- cadmium tin diphosphide chalcopyrite, phosphorus interstitial (Pᵢ), Δμ at the growth limit of lowest defect ΔH_f: r²SCAN+rVV10 with HSE06 band edges charge-state +3 formation energy (E_F at the VB maximum) 2.23 eV, charge-state +2 formation energy (E_F at the VB maximum) 1.87 eV, charge-state +1 formation energy (E_F at the VB maximum) 1.74 eV, charge-state 0 formation energy (E_F at the VB maximum) 2.65 eV, charge-state -1 formation energy (E_F at the VB maximum) 3.78 eV
- La2TiO5 (Pnma), interstitial H, in the growth that favours it most: r²SCAN with HSE06 band edges charge-state +1 formation energy (E_F at the VB maximum) -1.99 eV, charge-state -1 formation energy (E_F at the VB maximum) 4.64 eV
- Ruddlesden-Popper rubidium tetrachlorocadmate, cadmium antisite on the rubidium site (Cd_Rb), Δμ at the growth limit of lowest defect ΔH_f: r²SCAN+rVV10 with HSE06 band edges charge-state +1 formation energy (E_F at the VB maximum) -1.99 eV, charge-state 0 formation energy (E_F at the VB maximum) 1.60 eV, charge-state -1 formation energy (E_F at the VB maximum) 4.92 eV
- O₆Si₂Ti (No. 15), aluminum-on-titanium substitution (Al_Ti), Δμ at the growth limit of lowest defect ΔH_f: r²SCAN with HSE06 band edges charge-state +1 formation energy (E_F at the VB maximum) 1.46 eV, charge-state 0 formation energy (E_F at the VB maximum) 1.91 eV, charge-state -1 formation energy (E_F at the VB maximum) 3.33 eV
- HgMgSe₂ (No. 115), hydrogen interstitial defect (Hᵢ), Δμ at the growth limit of lowest defect ΔH_f: r²SCAN+rVV10 with HSE06 band edges charge-state +1 formation energy (E_F at the VB maximum) 0.31 eV, charge-state 0 formation energy (E_F at the VB maximum) 1.81 eV, charge-state -1 formation energy (E_F at the VB maximum) 3.59 eV
- GaAlTe2 (P-6m2), Al vacancy, in the growth that favours it most: r²SCAN+rVV10 with HSE06 band edges charge-state 0 formation energy (E_F at the VB maximum) 1.89 eV, charge-state -1 formation energy (E_F at the VB maximum) 1.94 eV
- hexagonal digallium trisulfide (No. 169), sulfur antisite on the gallium site (S_Ga), 6a site at x = 0.02, y = 0.36, z = 0.66, growth conditions giving the lowest defect formation energy: r²SCAN with HSE06 band edges charge-state +2 formation energy (E_F at the VB maximum) 1.40 eV, charge-state +1 formation energy (E_F at the VB maximum) 1.00 eV, charge-state 0 formation energy (E_F at the VB maximum) 1.87 eV, charge-state -1 formation energy (E_F at the VB maximum) 2.90 eV, charge-state -2 formation energy (E_F at the VB maximum) 4.89 eV, charge-state -3 formation energy (E_F at the VB maximum) 6.92 eV
- 2H-tungsten(IV) selenide, platinum-on-tungsten substitution (Pt_W), Δμ at the growth limit of lowest defect ΔH_f: r²SCAN+rVV10 with HSE06 band edges charge-state +2 formation energy (E_F at the VB maximum) 3.35 eV, charge-state +1 formation energy (E_F at the VB maximum) 2.82 eV, charge-state 0 formation energy (E_F at the VB maximum) 3.04 eV, charge-state -1 formation energy (E_F at the VB maximum) 3.84 eV, charge-state -2 formation energy (E_F at the VB maximum) 5.22 eV, charge-state -3 formation energy (E_F at the VB maximum) 7.34 eV
- BaLu₂O₄ (No. 62), lutetium antisite on the barium site (Lu_Ba), Δμ at the growth limit of lowest defect ΔH_f: r²SCAN with HSE06 band edges (remark: further charges may be stable) charge-state +1 formation energy (E_F at the VB maximum) -2.44 eV
- magnesium thioindate (No. 227), aluminum-on-magnesium substitution (Al_Mg), Δμ at the growth limit of lowest defect ΔH_f: r²SCAN with HSE06 band edges charge-state +1 formation energy (E_F at the VB maximum) -1.83 eV, charge-state 0 formation energy (E_F at the VB maximum) 0.87 eV, charge-state -1 formation energy (E_F at the VB maximum) 4.24 eV
- Y3IrO6 (R-3), F on O's site, site 18f at 0.04 0.21 0.4, in the growth that favours it most: r²SCAN with HSE06 band edges charge-state +1 formation energy (E_F at the VB maximum) 0.53 eV, charge-state 0 formation energy (E_F at the VB maximum) 2.38 eV, charge-state -1 formation energy (E_F at the VB maximum) 4.25 eV
- lutetium stannate (No. 227), fluorine-on-oxygen substitution (F_O), 48f (0.41, 0.12, 0.12), growth conditions giving the lowest defect formation energy: r²SCAN with HSE06 band edges charge-state +1 formation energy (E_F at the VB maximum) -2.21 eV, charge-state -1 formation energy (E_F at the VB maximum) 5.33 eV